Computed values

formula & symmetry & theory & DOS near EF (about ±0.2 eV) [states/eV per atom] \\
\hline
W3Mo & Cmmm, #65 & DFT (r2SCAN) & 0.429 \\
rhombohedral MoB2 & - & WC & 0.315 \\